First-principles data

| Formula | System | Method | Remark | Result |
|---|---|---|---|---|
| second transition state for Si–O bond cleavage in SiF3-OSi(OH)3 (SiO2 cluster model) by H3PO4 in aqueous solution | 6 further explicit waters, etchant at 1 mol/L, associative path; at this point: Si-O forms | B3LYP-D4/C-PCM | - | Si–O_LG distance (LG: leaving group) 1.640 Å; absolute value of the imaginary frequency 58 cm-1; forming Si–O bond distance 3.046 Å; angle between the forming bond and the leaving-group bond 179 ° |
| the third transition state in the aqueous cleavage of the Si-O bond of Si(OH)3-OSiH3 (a cluster model of SiO2) by H3PO4 | 1 further explicit water, etchant at 1 mol/L, associative path; at this point: Si-O breaks | B3LYP-D4/C-PCM | - | Si–O_LG distance (LG: leaving group) 2.414 Å; absolute value of the imaginary frequency 83 cm-1 |
| first transition state in aqueous cleavage of the Si-O bond of Si(CH3)(OH)2-OSiH3 (cluster model of a low-k organosilicate) by HF2⁻ | 1 further explicit water, etchant at 1 mol/L, associative path; at this point: Si-F forms | B3LYP-D4/C-PCM | - | Si–O_LG distance (LG: leaving group) 1.700 Å; absolute value of the imaginary frequency 125 cm-1; forming Si–F bond distance 2.136 Å; angle between the forming bond and the leaving-group bond 175 ° |
| second transition state in the aqueous cleavage of the Si-O bond of Si(OSiH3)(CH3)2-OSiH3 (a cluster model of a low-k organosilicate) by HF2⁻ with NH4⁺ | 3 further explicit waters, etchant at 1 mol/L, its parts already together, associative path; at this point: Si-O breaks and 2 H transfers | B3LYP-D4/C-PCM | - | Si–O_LG distance (LG: leaving group) 1.911 Å; absolute value of the imaginary frequency 649 cm-1 |
| Si(CH3)2(OCH3)2 + Al(CH3)3 → Si(CH3)3(OCH3) + Al(CH3O)(CH3)2 ligand-exchange transition state in the gas phase | singlet reaction channel | ωB97X-D3(BJ) | - | bond-breaking Si···O distance 1.85 Å; breaking-bond Si-O MBO 0.65; bond-breaking Al···C distance 2.10 Å; breaking-bond Al-C MBO 0.57; forming Si–C bond length 2.25 Å; Mayer bond order between the bond-forming Si and C atoms 0.58 |
| first transition state in the aqueous cleavage of the Si-O bond of Si(OH)3-OGa(OH)2(H2O) (a cluster model of a silicate of Ga) by H3PO4 | 3 further explicit waters, etchant at 1 mol/L, associative path; at this point: Si-O forms | B3LYP-D4/C-PCM | - | Si–O_LG distance (LG: leaving group) 1.681 Å; absolute value of the imaginary frequency 182 cm-1; forming Si–O bond distance 2.280 Å; angle between the forming bond and the leaving-group bond 83 ° |
| the second transition state in the aqueous cleavage of the Si-O bond of Si(C6H5)(OH)2-OSiH3 (a cluster model of a low-k film or a silane's monolayer) by F⁻ | 3 further explicit waters, etchant at 1 mol/L, associative path; at this point: Si-O breaks | B3LYP-D4/C-PCM | - | Si–O_LG distance (LG: leaving group) 2.305 Å; absolute value of the imaginary frequency 176 cm-1 |
| transition state 2 in the aqueous-phase scission of the Si-O bond of Si(OSiH3)(OH)2-OH, a cluster model of SiO2, by the HF2⁻ anion accompanied by NH4⁺ | 3 further explicit waters, etchant at 1 mol/L, its parts already together, associative path; at this point: H transfer | B3LYP-D4/C-PCM | the vibrations don't confirm a saddle | Si–O_LG distance (LG: leaving group) 1.679 Å; absolute value of the imaginary frequency 17 cm-1 |
| the first transition state in the aqueous cleavage of the Si-O bond of Si(OH)3-OSO2OH (a cluster model of SiO2 in sulfuric acid) by water (helped by NH3) | 3 further explicit waters, etchant at 1 mol/L, associative path; at this point: Si-O forms | B3LYP-D4/C-PCM | - | Si–O_LG distance (LG: leaving group) 1.729 Å; absolute value of the imaginary frequency 145 cm-1; forming Si–O bond distance 2.347 Å; angle between the forming bond and the leaving-group bond 176 ° |
| Int2 (Si(OH)2F-OSiH3 + H3PO4, Si–O cleavage, SiO2 cluster model, aq.) | 1 further explicit water, etchant at 1 mol/L, associative path; at this point: adduct | B3LYP-D4/C-PCM | - | Si–O_LG distance (LG: leaving group) 1.992 Å |
| Int-1 of aqueous hydrolysis of Si–O in the SiO2 model cluster Si(OH)2F–OSi(OH)3, with HF as helper | 3 further explicit waters, etchant at 1 mol/L, associative path; at this point: adduct | B3LYP-D4/C-PCM | - | Si–O_LG distance (LG: leaving group) 1.714 Å |
| TS1 for Si–O bond cleavage in Si(OH)F2-OSiH3 (SiO2 cluster model) by aqueous OH⁻ | 1 further explicit water, etchant at 1 mol/L, associative path; at this point: Si-O forms and 2 H transfers | B3LYP-D4/C-PCM | - | Si–O_LG distance (LG: leaving group) 1.645 Å; absolute value of the imaginary frequency 539 cm-1; forming Si–O bond distance 2.159 Å; angle between the forming bond and the leaving-group bond 83 ° |
| first intermediate of Si-O bond rupture in Si(OSiH3)2(OH)-OH (cluster representation of SiO2) by HF2⁻ and NH4⁺ in water | 3 further explicit waters, etchant at 1 mol/L, its parts already together, associative path; at this point: adduct | B3LYP-D4/C-PCM | - | Si–O_LG distance (LG: leaving group) 1.677 Å; new Si–F bond length 1.800 Å; angle of the new bond relative to the bond to the leaving group 89 ° |
| first transition state in the aqueous cleavage of the Si-O bond of Si(CH3)2(OH)-OSi(OH)3 (a cluster model of a low-k organosilicate) by HF2⁻ with NH4⁺ | 3 further explicit waters, etchant at 1 mol/L, its parts already together, associative path; at this point: Si-F forms | B3LYP-D4/C-PCM | - | Si–O_LG distance (LG: leaving group) 1.649 Å; absolute value of the imaginary frequency 127 cm-1; forming Si–F bond distance 2.248 Å; angle between the forming bond and the leaving-group bond 82 ° |
| first intermediate in the dissolution of SiO2 in water, hydrolysing the Si-O bond of the cluster model Si(OH)F2-OSiH3 | 1 further explicit water, in pure water, associative path; at this point: adduct | B3LYP-D4/C-PCM | - | Si–O_LG distance (LG: leaving group) 1.639 Å |
| the first intermediate in the aqueous cleavage of the Si-O bond of SiF3-OAl(OH)3⁻ (a cluster model of a silicate of Al) by water (helped by H3PO4) | 3 further explicit waters, etchant at 1 mol/L, associative path; at this point: adduct | B3LYP-D4/C-PCM | - | Si–O_LG distance (LG: leaving group) 1.627 Å |
| the fourth intermediate in the aqueous cleavage of the Si-O bond of SiF3-OSi(OH)3 (a cluster model of SiO2) by F⁻ | 6 further explicit waters, etchant at 1 mol/L, associative path; at this point: adduct | B3LYP-D4/C-PCM | - | Si–O_LG distance (LG: leaving group) 1.967 Å |
| the first intermediate in the aqueous cleavage of the Si-O bond of Si(OSi(OH)3)2F-OSi(OH)3 (a cluster model of SiO2) by OH⁻ | 3 further explicit waters, etchant at 1 mol/L, associative path; at this point: adduct | B3LYP-D4/C-PCM | - | Si–O_LG distance (LG: leaving group) 1.644 Å |
| first intermediate in the dissolution of SiO2 in water, hydrolysing the Si-O bond of the cluster model Si(OH)2F-OSi(OH)3 | 2 further explicit waters, in pure water, associative path; at this point: adduct | B3LYP-D4/C-PCM | - | Si–O_LG distance (LG: leaving group) 1.644 Å |
| second transition state in the aqueous cleavage of the Si-O bond of Si(CH3)2(OH)-OSi(OH)3 (a cluster model of a low-k organosilicate) by HO2⁻ (keeping its O-O bond) | 3 further explicit waters, etchant at 1 mol/L, associative path; at this point: Si-O breaks | B3LYP-D4/C-PCM | - | Si–O_LG distance (LG: leaving group) 2.406 Å; absolute value of the imaginary frequency 101 cm-1 |
| the third transition state in the aqueous cleavage of the Si-O bond of Si(OSiH3)2(OH)-OH (a cluster model of SiO2) by HO2⁻ (keeping its O-O bond) | 3 further explicit waters, etchant at 1 mol/L, associative path; at this point: Si-O breaks | B3LYP-D4/C-PCM | - | Si–O_LG distance (LG: leaving group) 2.190 Å; absolute value of the imaginary frequency 102 cm-1 |
| third intermediate, HF2⁻(aq) cleavage of Si-O in Si(OSiH3)F2-OSiH3 (cluster model of SiO2) | no further explicit waters, etchant at 1 mol/L, associative path; at this point: adduct | B3LYP-D4/C-PCM | - | Si–O_LG distance (LG: leaving group) 2.055 Å |
| aqueous first transition state of Si-O bond cleavage by HF in Si(CH3)(OH)2-OSiH3, an OSG low-k cluster model | 4 further explicit waters, etchant at 1 mol/L, associative path; at this point: Si-F forms | B3LYP-D4/C-PCM | - | Si–O_LG distance (LG: leaving group) 1.691 Å; absolute value of the imaginary frequency 163 cm-1; forming Si–F bond distance 2.193 Å; angle between the forming bond and the leaving-group bond 174 ° |
| second transition state in the aqueous cleavage of the Si-O bond of SiF3-OB(OH)2 (a cluster model of borosilicate glass) by acid hydrolysis with H3O⁺ | 3 further explicit waters, etchant at 1 mol/L, associative path; at this point: H transfer | B3LYP-D4/C-PCM | - | Si–O_LG distance (LG: leaving group) 1.639 Å; absolute value of the imaginary frequency 542 cm-1 |